Simulation summary

compound  symmetry  system  theory  electronic DOS in a window of about ±0.2 eV centered on the Fermi energy [states/eV per atom]  average v_F [10⁵ m/s]  strain energy E_s [meV/atom]  uniaxial stress σ (positive in tension) [GPa]
NiSi  Pmmn, #59  under uniaxial strain of +1.2% in the [010] direction  PBEsol  0.271  5.807  0.255  0.361